DFT results

Task: estimate the ωB97X-D3(BJ) result for the gas-phase ligand exchange WH2Cp2 + Al(C2H5)3 → WH(C2H5)Cp2 + AlH(C2H5)2.
Answer: distance between the newly bonded W and C atoms in the first product 2.24 Å, MBO of the newly formed W–C bond in product 1 0.96, Hirshfeld atomic charge of tungsten in product 1 0.26 e, Al-H distance (new bond, second product) 1.60 Å, Mayer bond order (MBO) of the newly formed Al–H bond in the second product 0.95 and Hirshfeld charge of the aluminum atom in the second product 0.54 e

Q: What does ωB97X-D3(BJ) give for the activated complex in the gas-phase protolytic reaction between WH2(CH3)4 and H2 that yields WH3(CH3)3 and CH4 (singlet path)?
A: The r_W–C (breaking bond) is 2.35 Å, the bond order (Mayer) of the W–C bond undergoing cleavage is 0.71, the breaking H-H bond distance is 0.99 Å, the Mayer BO (H-H, breaking) is 0.37, the incipient W–H bond distance is 1.82 Å and the W–H Mayer bond order (forming bond) is 0.54.

Q: What does ωB97X-D3(BJ) give for the homogeneous gas reaction in which WO(C2H5)F3 and Zn(C2H5)2 swap ligands to yield WO(C2H5)2F2 and Zn(C2H5)F?
A: The distance between the newly bonded W and C atoms in the first product is 2.13 Å, the MBO of the newly formed W–C bond in product 1 is 0.94, the Hirshfeld atomic charge of tungsten in product 1 is 0.82 e, the Zn-F distance (new bond, second product) is 1.76 Å, the Mayer bond order (MBO) of the newly formed Zn–F bond in the second product is 0.79 and the Hirshfeld charge of the zinc atom in the second product is 0.56 e.